Computed values

HSE12+SOC predicts that the (110) surface of F₄Fr₅H (space group I4/m) (t_film = 13.7 Å) has an ionization potential of 3.87 eV.

BEEF-vdW gives a 2D sheet of Ge₂P₂Sr (space group R3̄m) (1L nanosheet) an ionization potential of 4.80 eV.

r2SCAN meta-GGA gives the (100) surface of MgRbSb (space group P4/nmm) (t_film = 21.8 Å) an ionization potential of 3.54 eV.

rMS-RPBEl predicts that the (010) surface of GaPRb (space group C2/m) (t_film = 9.9 Å) has an ionization potential of 2.10 eV.

HSE06 hybrid DFT gives the (010) surface of Ba₂CaO₆U (space group P2₁/c) (t_film = 6.1 Å) an ionization potential of 5.34 eV.

rVV10 predicts that a (010) film of KCNS (about 13 Å thick, with Te for the outermost S) has an ionization potential of 5.61 eV.

r2SCAN+D3(BJ) gives a 2D sheet of S₃Sb₂ (space group P2₁/c) (4L) an ionization potential of 5.86 eV.

HSE06 hybrid DFT gives the (010) surface of Cu₂O₅Sr₃ (space group Immm) (t_film = 5.9 Å) an ionization potential of 4.23 eV.

r2SCAN+D3(BJ) gives the (112̄0) surface of BiInO₃ (space group R3c) (t_film = 11.7 Å) an ionization potential of 6.15 eV.

mBEEF gives the (112̄0) surface of Cd₃MgSTe₃ (space group P3m1) (t_film = 11.1 Å) an ionization potential of 5.73 eV.

rev-vdW-DF2 gives a 2D sheet of BiSbSc₂Te₆ (space group Cm) (1L nanosheet) (remark: doubtful) an ionization potential of 5.40 eV.

DFT-LDA gives a 2D sheet of AsSi an ionization potential of 5.57 eV.

DFT (PBEsol) predicts that the (100) surface of CuLaS₂ (space group Pnma) (t_film = 14.3 Å) has an ionization potential of 4.98 eV.

DFT (PBEsol) gives the (001) surface of F₅Rb₂Sb (space group Cmcm) (t_film = 16.9 Å) an ionization potential of 5.97 eV.

rVV10 gives a 2D sheet of H₃NaO₂ (space group Pbca) (1L nanosheet) an ionization potential of 5.76 eV.

mTASK predicts that the (100) surface of Al₄AsGaP₄ (space group Imm2) (t_film = 7.8 Å) has an ionization potential of 5.96 eV.